Simulation summary

Crystal, Space group, Functional, Formation energy [eV atom⁻¹]
Sr2ErCu2GaO7, Ima2, r2SCAN, -2.38
barium manganese tantalate, P-3m1, r2SCAN+U, -3.26
GePN3, P21, r2SCAN, -0.28
Cu2MgSiSeS3, Cm, r2SCAN, -0.79
Al(OH)2I·2H2O, C2/c, r2SCAN+rVV10, -1.44
NiNb3Se6, P6322, r2SCAN, -0.93
delta-Pd2Al3, P-3m1, r2SCAN, -0.80
beta-osmium tetraphosphide, -, r2SCAN, -0.47
CuRu3O12, R3c, r2SCAN, -0.69
Gd4TiO4Se4, C2/m, r2SCAN, -2.89
Ge4Te3Se, P2/c, r2SCAN+rVV10, -0.05
Ba2SrRuO6, I4/m, r2SCAN, -2.35